Computed values

Q: What does DFT (r2SCAN) give for Cd₂SrWO₆ (C2/m, no. 12)?
A: The static dielectric constant is 50.